Task: estimate the optB88-vdW//rev-vdW-DF2 result for HCOOH* on Ru(10-15) at an EtCp precoverage of 1.8 nm⁻² (periodic surface cell of 1.69 square nanometres) (remark: the same calculation in rev-vdW-DF2 missed its lab check on clean surfaces; an adsorbed state may be short-lived; the clean surface's cell may differ in width).
Answer: change in adsorption energy from the clean surface (positive if weaker) -0.05 eV